With r²SCAN, we obtain for an In atom (bonded to 5 O; to 6 O without the defect; 2.45 Å from the defect) at an O vacancy holding one H (charge +1; as H on metal; the missing O was bonded to 3 In and 1 Ga; nearest metals Ga at 1.9 Å, In at 2.5 Å, In at 2.5 Å, In at 2.6 Å and Ga at 3.3 Å) in low-density a-InGaZnO4 model with ρ = 5.53 g·cm⁻³ (remark: not checked against measurements; a learned potential made the glass; without the cell's charged background, about 0.2 eV higher per unit of positive charge; with the core hole its sign may differ) an initial-state In 1s binding-energy shift (relative to its element's mean in the defect-free film) of 0.20 eV and an initial-state In 1s binding-energy shift (relative to the same atom without the defect) of 0.29 eV.

Calculations on the band of the Si-O stretch of O bonded to In and Si (one mode per cell) at the reacting site after the step O-H* + InMe3 → O-InMe2* + CH4 on SiO2(101) (α-cristobalite, 4.9 single silanols/nm²) (in-plane cell area of 1.6 nm²) with rev-vdW-DF2 (remark: not checked against measurements; the product may have lower forms) yield an infrared intensity (per cell, field normal to the surface) of 160 km/mol.

With harmonic transition-state theory on optB88-vdW//rev-vdW-DF2, we obtain for the reaction W((CH3)3CN)2* → W(CH3C(CH2)(CH3)N)((CH3)3CN)* + H* on W(110) (remark: the same calculation in rev-vdW-DF2 missed its lab check on barriers; a ligand is bound by another atom than usual) a log10 of the backward rate constant in s⁻¹ (300 °C, per site at unit coverages) of 0.7.

With HSE, we obtain for Zn on In's site in bixbyite In2O3 (space group Ia-3) (charge +1, spin 1, on the In site with 6 O at a mean 2.19 Å, about C2 symmetry, nucleus: In with 6 O at 2.13 to 2.29 Å, 4.79 Å from the atom with the most spin, mean of 2 alike) (remark: a lower, rearranged state exists) a net spin on the atom (in its Voronoi cell) of 0.000 electrons, a net s spin on the atom (in its PAW sphere) of -0.002 electrons and a net d spin on the atom (in its PAW sphere) of 0.002 electrons.